First-principles data

r²SCAN predicts that ZrInAl2 [P4/mmm] has an energy of formation of -0.36 eV per atom. r²SCAN predicts that Zr5AlSb2 [I4/mcm] has an energy of formation of -0.76 eV per atom. r²SCAN+U gives alpha-CrPO4-type SrCo₂FeP₃O₁₂ an energy of formation of -2.40 eV per atom. r²SCAN+U+rVV10 gives Fe₂LiRbCl₆ [P1, no. 1] an energy of formation of -1.53 eV per atom. r²SCAN predicts that Al₄Mo₃Hf₂ [Fmmm, no. 69] has an energy of formation of -0.29 eV per atom. r²SCAN+rVV10 gives VCr₂MnTe₆ [R3, no. 146] an energy of formation of -0.45 eV per atom. r²SCAN predicts that W4Ni2C [Fd-3m] has an energy of formation of -0.07 eV per atom. r²SCAN predicts that GaMgLa₂ [P4/mmm, no. 123] has an energy of formation of -0.35 eV per atom. r²SCAN gives La₃AsO₃ [C2/m, no. 12] an energy of formation of -3.13 eV per atom. r²SCAN predicts that Zn₂MgBa₂ [C2/c, no. 15] has an energy of formation of -0.14 eV per atom. r²SCAN predicts that PtRu₂Hf₃ [P4/mmm, no. 123] has an energy of formation of -0.88 eV per atom. r²SCAN gives Ag₅TlF₆ [C2/m, no. 12] an energy of formation of -1.27 eV per atom. r²SCAN+rVV10 predicts that Sr3Pb2SnSe6 [C2/m] has an energy of formation of -1.46 eV per atom. r²SCAN+rVV10 gives C6H10Ba2O12S2 [P21/m] an energy of formation of -1.22 eV per atom. r²SCAN+rVV10 predicts that CHN₅O₃ [Cc, no. 9] has an energy of formation of 0.07 eV per atom. r²SCAN predicts that Al₃Mo₂Sc₄C₃ [C2/c, no. 15] has an energy of formation of -0.55 eV per atom.